First-principles data

LDA+U gives rhombohedral YCuF6 (No. 166) (remark: doubtful) an electron band mass of 0.96 m_e.
DFT-r2SCAN gives tetragonal Ag2Bi2ZrO4Se2 (No. 139) an electron band mass of 0.24 m_e.
DFT-PBEsol gives orthorhombic MgHg2Zn3Te6 (No. 25) (4 GPa) an electron band mass of 0.07 m_e.
DFT-r2SCAN gives monoclinic IrAuS4 (No. 10) (under biaxial strain of +2.25% in the (001) plane) (remark: doubtful) an electron band mass of 0.52 m_e.
TPSS gives matlockite-type BaFI (P4/nmm) an electron band mass of 0.46 m_e.
LMBJ gives trigonal PbBiPO6 (No. 149) an electron band mass of 0.52 m_e.
DFT-r2SCAN gives trigonal Pb3Mg3S2Se4 (No. 164) an electron band mass of 0.46 m_e.
DFT-PBEsol gives Cd3Zn4S5Se2 (R3m) (on the lattice of Mg3Zn4S5Se2) an electron band mass of 0.13 m_e.
DFT-HSE06 gives cubic Ca2BiTaO6 (No. 225) an electron band mass of 0.58 m_e.
rev-vdW-DF2 predicts that orthorhombic SO2 (No. 41) (1 GPa) has an electron band mass of 2.16 m_e.
DFT-r2SCAN predicts that tetragonal CaSc2HfO6 (No. 123) has an electron band mass of 0.69 m_e.
vdW-DF2 predicts that rhombohedral LaY3Hf4O14 (No. 166) (-1.5% (0001) biaxial strain, out-of-plane dimension fixed) has an electron band mass of 0.71 m_e.
TASK predicts that tetragonal ordered In0.5Ga0.5Se (No. 84) has an electron band mass of 0.41 m_e.
rev-vdW-DF2 gives monoclinic CoTeBr (No. 11) (remark: doubtful) an electron band mass of 0.45 m_e.
DFT-r2SCAN gives cubic Cs2TlRhCl6 (No. 225) an electron band mass of 0.47 m_e.
MS2 gives orthorhombic PtCuPS2 (No. 36) (remark: doubtful: the gap is so narrow that the bands may be inverted) an electron band mass of 0.34 m_e.